Computed values

When LaSc2AlN4 (lanthanum scandium aluminum nitride) (R3m, rhombohedral) is calculated with rev-vdW-DF2, the density of states within about 0.2 eV of the Fermi level is 0.056 states/eV per atom.
When In4GaAsP4 (R3m, rhombohedral) is calculated with DFT (PBEsol), the volume is 25 Å³/atom.
We ran MACE-MPA-0 (machine-learned potential) on In3BN4 (P-43m, cubic) and found that its formation energy is 0.0 eV/atom.
When CsTaN2 (cesium tantalum nitride) (Fd-3m, cubic) (using the CsVN2 cell parameters) is calculated with N12-SX, the computed band gap is 4.1 eV.
When Ag5Sn (R32) is calculated with r2SCAN+D3(BJ), the volume is 18 Å³/atom.
When In5PAs2Sb2 (C2/m, monoclinic) (strained +6.75% in shear between [001] and [010]) is calculated with DFT (r2SCAN), the density of states within about 0.2 eV of the Fermi level is 0.453 states/eV per atom, the energy relative to the unstrained cell is 10.13 meV/atom and the shear stress is 1.884 GPa.
We ran DFT (PBEsol) on HfZrRu2Sb2 (hafnium zirconium ruthenium antimonide) (P-4m2, tetragonal) (-1.2% [110] uniaxial strain) and found that its volume is 20 Å³/atom.
We ran PET-OMAD-S (machine-learned potential) on SbTeSe (C2/m, monoclinic) and found that its lowest optical phonon at the zone centre (negative if imaginary) is 45.52 cm⁻¹.
When AuGaSSe (I212121, orthorhombic) is calculated with DFT (r2SCAN), the electron effective mass is 0.12 m_e.
We ran LAK on intermetallic ZnNbPt2 (P4/mmm, tetragonal) and found that its volume is 16 Å³/atom.
When HfInSe2 (hafnium indium selenide) (R-3m, rhombohedral) is calculated with SevenNet-l3i5 (machine-learned potential), the volume is 27 Å³/atom.
When RbIBr2 (P63/mmc, hexagonal) is calculated with HISS (remark: without LO-TO splitting), the highest zone-center phonon is 210 cm-1.
When HgSnSbBi (R3m, rhombohedral) is calculated with DFT (r2SCAN), the density of states within about 0.2 eV of the Fermi level is 0.277 states/eV per atom and the mean Fermi velocity is 5.389 10⁵ m/s.
We ran DFT (PBEsol) on CdPb3Ga4O10 (cadmium lead gallium oxide) (P1, triclinic) and found that its bulk modulus is 39 GPa.
We ran MACE-MPA-0+D3(BJ) (machine-learned potential) on Ga2Al3As3Sb2 (Imm2) (+1.5% biaxial strain in the (001) plane) and found that its lowest optical phonon at the zone centre (negative if imaginary) is 53.44 cm⁻¹.
We ran hybrid DFT (HSE06) on LiAuAt2 (P3m1, trigonal) and found that its volume is 37 Å³/atom.
When SrGeP (P4/nmm, tetragonal) is calculated with MACE-MPA-0 (machine-learned potential), the lowest optical phonon at the zone centre (negative if imaginary) is 18.77 cm⁻¹.
We ran hybrid DFT (HSE06) on CrTiWN3 (P3m1) and found that its volume is 9 Å³/atom.
When CsRbCdCa2O4 (Cm) is calculated with DFT (r2SCAN), the computed band gap is 2.1 eV.
When Cd4Hg2STe5 (P3m1, trigonal) is calculated with DFT (r2SCAN), the volume is 34 Å³/atom.
We ran HSE12s on MgBeSn2As4 (I-4) (remark: doubtful) and found that its electron effective mass is 0.11 m_e.
When Hf2Ir2BiSb (hafnium iridium bismuth antimonide) (P-4m2, tetragonal) is calculated with DFT-LDA, the elastic constant C13 is 125.7 GPa, the elastic constant C33 is 259.6 GPa, the elastic constant C44 is 71.17 GPa, the Poisson's ratio (Hill average) is 0.320, the longitudinal speed of sound in a polycrystal is 4.291 km/s and the transverse speed of sound in a polycrystal is 2.209 km/s.
We ran DFT (r2SCAN) on Mg4IrPtSi2 (magnesium iridium platinum silicide) (P-6m2, hexagonal) (using the Mg4IrPtAl2 cell parameters) and found that its mean distance to the nearest neighbour is 2.663 Å and its mean distance from the Si site to its 3 nearest neighbours is 2.497 Å.
When K2H6GeO6 (R-3, rhombohedral) is calculated with MACE-MPA-0 (machine-learned potential), the formation energy is -1.5 eV/atom.